* SnSiGe2 in No. 21, neutral vacant tin site (site 2 of 2), 24-atom supercell, elemental reference states: AM05 (remark: doubtful: it includes the strain energy of another functional's geometry) formation enthalpy 2.48 eV
* Sr2Au3Ga4Sb in No. 21: GGA-PBEsol DOS near EF (about ±0.4 eV) 0.381 states/eV per atom
* silver mercury iodide in No. 82, neutral mercury antisite on the silver site (site 1 of 2), 35-atom supercell, elemental reference states: MACE-MPA-0+D3(BJ) (machine-learned potential) formation enthalpy 0.41 eV
* Sn3Ge2Si in No. 8, (010) surface plane, 4.3 Å layer with hydrogen surface passivation: PET-OMAD-S (machine-learned potential) surface energy γ relative to the bulk crystal and gas-phase H2 0.359 J m⁻²
* SrMg6Sn2 in No. 123, antimony at the tin position, substituted fraction x = 1/8: GGA-PBEsol energy of substitution -0.25 eV
* Pt2NiCu2Al7 in No. 8, neutral aluminum antisite on the copper site (next to 5 Al and 3 Ni), 36-site supercell: GGA-PBEsol (remark: doubtful) DOS near EF (about ±0.4 eV) 0.430 states/eV per atom
* Ba4CaAl5Sn in P-6m2, neutral Ba vacancy (14-fold site), 33-atom cell: r2SCAN+SOC DOS near EF (about ±0.4 eV) 0.426 states/eV per atom
* Pb5CdSe3Te3 in P1, neutral Te-on-Pb antisite (next to 5 Se and 1 Te), 24-atom cell: AM05 theoretical maximum bandgap in the neighbourhood of the Fermi energy 0.430 eV, theoretical highest occupied to lowest unoccupied eigenvalue gap 0.430 eV
* VO3 in C2/m, F substituting for O (site 4 of 6), 1 in 24: r2SCAN+D3(BJ) M_tot per cell 4.998 μB, largest local spin magnetic moment μ_spin 0.826 μB
* Pd4BiAs3 in No. 44: GGA-PBEsol softest optical mode frequency at q = 0 (negative if unstable) 63.74 cm^-1
* SrScCuTe3 in No. 63: SCAN+rVV10 (remark: doubtful: it includes the strain energy of another functional's geometry) formation enthalpy -1.24 eV atom⁻¹
* La3RhAu in No. 63, (100) surface plane, 8.2 Å thin film: r²SCAN DOS near EF (about ±0.2 eV) 1.070 states/eV per atom
* Zn8S3Se5 in No. 160, neutral vacant selenium site (site 4 of 5), 48-atom supercell, elemental reference states: MACE-MPA-0 (machine-learned potential) formation enthalpy 3.50 eV
* Ge3Si2C in No. 119, neutral vacant germanium site (next to 4 Si), 54-atom supercell, elemental reference states: optB86b-vdW (remark: doubtful: it includes the strain energy of another functional's geometry) formation enthalpy 1.05 eV
* Zr6ZnSb2 in No. 189: HSE DOS near EF (about ±0.2 eV) 0.383 states/eV per atom
* BaIr2Sn2 in No. 129: GGA-PBEsol (remark: without LO-TO splitting) ω_max(Γ) 191 cm^-1